{"formula": "HfZr3Ti2S4Se8", "sg": "P1", "xc": "r2SCAN+D3(BJ)", "formation energy referenced to the C2/m phases of Hf2TiS2Se4 and Zr2TiS2Se4 [meV per atom]": 0.106}